- In2Ga2P2SbAs in P1: PET-MAD-S 1.6 (machine-learned potential) volume 25.6 Å³ per atom